Calculated properties

TaFe2As3 (I4/mmm)
functional: r2SCAN+rVV10
remark: the magnetic order is undecided
magnetization M: 0.9 μ_B/atom